Within r2SCAN, with a core hole, Cd5Te4Cl2 in C2/c (element: Cd) is found to have a mean Cd 3d5/2 binding energy with a core hole of 404.60 eV and a range of the Cd 3d5/2 binding energies over the sites of 0.24 eV.